DFT results

AlScNiS4 (Cc, no. 9) / r2SCAN+rVV10 / maximum local magnetic moment 1.41 μB / magnetization 0.00 T / energetic preference for ferromagnetism over the lowest-lying alternative ordering -11 meV per magnetic atom
CsFeO2 (P42/ncm) / r2SCAN+U / magnetization allowing for noncollinear spins 0.00 T / E_FM − E_min (minimum over collinear and non-collinear orders) 320 meV per magnetic atom
ScCa3 (P4/mmm, no. 123) / r2SCAN / magnetic moment 0.00 μB per atom
Ni3WP5 (P21/m, no. 11) / r2SCAN+rVV10 / formation energy per atom -0.44 eV atom⁻¹
RuSbTe4 (P2/m), no spin / r2SCAN+rVV10 / mass per unit volume 7.36 g/cm³ / E_coh per atom 3.46 eV atom⁻¹ / total DOS at the Fermi energy 0.325 per eV per atom
In2Ni2O5 (C2/c, no. 15) / r2SCAN+U / maximum local magnetic moment 1.69 μB / magnetization 0.00 T / energetic preference for ferromagnetism over the lowest-lying alternative ordering -2 meV per magnetic atom
NbInBiTe5 (P3, no. 143) / r2SCAN+rVV10 / mass per unit volume 6.68 g/cm³ / ΔE vs. competing phases 42 meV/atom / E_coh per atom 3.44 eV atom⁻¹ / total DOS at the Fermi energy 0.30 per eV per atom
Cu2AgAsO4 (P1, no. 1) / r2SCAN+rVV10 / modulus of the electron spin polarization P(E_F) 9 %
Ni2Co3Fe(0001) (P-62m, no. 189) / r2SCAN / surface energy σ 2.18 J/m2
Co3CaO6 (Cmcm, no. 63) / r2SCAN (remark: the magnetic order is undecided) / magnetic moment 0.00 μB per atom
ZnGe2(NH3)2(CH3)2SeS3 (P1, no. 1) / HSE06 / theoretical smallest valence-to-conduction band separation at the same k-point 3.15 eV / mass per unit volume 2.34 g/cm³ / ΔE vs. competing phases 22 meV/atom
Ac2O2Se (I4/mmm, no. 139) / r2SCAN+rVV10 / formation energy per atom -3.41 eV atom⁻¹